DFT results

CCSD(T)//ωB97X-D3(BJ) run on appearance of I⁺ from gaseous WOI2 under electron impact (co-products: WOI + 2 e⁻) (remark: not checked against measurements; some of this molecule's thresholds have a large triples correction; includes a large, rough spin-orbit shift) finished: thermochemical threshold energy at 0 K = 13.54 eV